Simulation summary

[HSE06] TaRu3Ge2, slab cut parallel to the (101) plane, ~11 Å thick, indexed on the ordered crystal's axes: vacuum work function = 4.60 eV
[MGGAC] NbNiCuAl [F-43m], (110) surface, 4.2 Å film: average DOS within approximately ±0.2 eV of the Fermi level = 0.981 states/eV per atom
[HSEsol] Nb3W4Mo [#99], (110) face, t_film = 6.7 Å: average DOS within approximately ±0.2 eV of the Fermi level = 0.797 states/eV per atom
[MACE-MPA-0 (machine-learned potential)] YLu2Ni3In3 [#38]: atomic volume = 19.8 A^3/atom
[HSE06] TiNb2Mo6 [#2]: average DOS within approximately ±0.2 eV of the Fermi level = 0.507 states/eV per atom
[r2SCAN] Sn2GeSiO8 [Imm2], Bi substituting for Sn (site 2 of 2), 1 in 8: lattice parameter a = 6.436 angstrom, lattice parameter b = 6.514 angstrom, c-axis lattice parameter = 6.020 angstrom, doped-site bond distance d_avg, averaged over the 6 nearest neighbours = 2.152 angstrom, per-atom volume change ΔV/V0 = 1.882 %
[PBEsol] WPt2Cu [#123]: lowest Γ-point phonon frequency excluding acoustic modes (imaginary reported as negative) = 101.3 cm⁻¹
[HSE06] Ca2CdBi2 [#36], (100) face, t_film = 9.5 Å: electron affinity = 3.50 eV
[PBEsol] MgHgS2 [#8], (010) face, t_film = 3.8 Å: electron affinity = 3.82 eV
[r²SCAN+D3(BJ)] HgNO3I [#62] (remark: doubtful): hole eff. mass (directional harmonic avg.) = 4.090 m₀
[PBEsol] Nb3Rh [#225], (110) face, t_film = 4.5 Å: vacuum work function = 4.39 eV
[rVV10] 4Hb-tantalum disulfide, Ca_Ta defect (site 1 of 2), substituted fraction x = 1/12: substitutional energy = -0.13 eV
[PBEsol] silver trifluoride [#204], V_F^× defect, F-rich limit, 32-atom supercell: formation energy = 1.46 eV
[HISS] MgHgSn2P4 [#82], As_P defect, substituted fraction x = 1/16: calculated largest energy gap near the Fermi level = 1.730 eV, calculated E_gap (HOMO-LUMO) = 1.730 eV
[r²SCAN+SOC] Si4C3Ge [#31], V_Si^× defect (next to 3 C and 1 Ge), cell size N_atoms = 32: average DOS within approximately ±0.4 eV of the Fermi level = 0.098 states/eV per atom
[r2SCAN] Mg9In2Al [#123], Al_i^× defect, 48-atom supercell, elemental reference states (remark: doubtful): formation energy = 1.53 eV
[HISS] Sr2HfPtO6 [C2/m], In substituting for Hf, 1 in 4 (remark: doubtful: the k-points may have missed a band edge, or a crossing of bands): calculated E_gap (HOMO-LUMO) = 0.138 eV
[HSE06] MnNi3Ga, slab cut parallel to the (110) plane, thickness t ≈ 8 Å (ordered-cell indices), Pt substitution at the outermost Ni sites (remark: doubtful: the cells may differ in a second way, such as a distortion that only some of them made, so their differences needn't come from the stated change): total magnetic moment per atom = 1.20 μB per atom
[SOGGA] BaCaZn2Ge2 [#164] (remark: doubtful: it includes the strain energy of another functional's geometry): enthalpy of formation = -0.52 eV atom⁻¹
[PBEsol] Ti4NiGe3 [#140]: C13 = 76.38 GPa, C33 = 281.6 GPa, C44 = 33.66 GPa, maximum local spin moment = 0.087 Bohr magnetons, Poisson's ratio νH in the Hill approximation = 0.319, longitudinal wave velocity of the polycrystalline aggregate = 5.966 km s⁻¹
[SevenNet-0 (machine-learned potential)] MgPt2Zn2Ga2 [#166], (11-20) face, t_film = 6.5 Å: surface energy = 0.82 J/m^2
[HSE06] Hf4GeC2Bi [#187], N_i^× defect, 32-atom supercell, elemental reference states (remark: doubtful: it includes the strain energy of another functional's geometry): formation energy = -0.52 eV
[r2SCAN] Rb3PtO4 [#139], V_Rb^× defect (8-fold site), cell size N_atoms = 32: average DOS within approximately ±0.4 eV of the Fermi level = 0.978 states/eV per atom
[PET-MAD-S 1.6 (machine-learned potential)] ZrSSe [#62]: enthalpy of formation = -1.64 eV atom⁻¹
[HSE12s] SrPdAgGe2 [I-4m2], Ga substituting for Ge, 1 in 10: average DOS within approximately ±0.4 eV of the Fermi level = 0.370 states/eV per atom
[mBEEF] A15 niobium-germanium, Y_Nb defect, substituted fraction x = 1/24 (remark: doubtful: the average over energy may be far from the value at the Fermi level itself, and can even change the other way): average DOS within approximately ±0.4 eV of the Fermi level = 1.000 states/eV per atom
[HSE06] Sc2Ag3Ga2 [#65], (100) face, t_film = 10.3 Å (remark: doubtful: it includes the strain energy of another functional's geometry): surface energy = 1.09 J/m^2
[r2SCAN] Hf6VZn5 [#65], (010) face, t_film = 13.9 Å: calculated band gap Eg = 0.00 eV
[HSE06] Cd7ZnSe8 [#8], V_Se^× defect (site 8 of 8), 32-atom supercell, elemental reference states: formation energy = 2.97 eV
[PBEsol+DMFT] rhombohedral LaCuO3: maximum long-time d-shell magnetic moment in the paramagnetic phase = 0.110 Bohr magnetons, largest instantaneous d-electron local moment = 0.941 Bohr magnetons
[r²SCAN+D3(BJ)] NbBSe [R-3m]: enthalpy of formation = -0.93 eV atom⁻¹
[r²SCAN+SOC] Sn2HgS3 [#139], (110) face, t_film = 11.5 Å: IP = 4.49 eV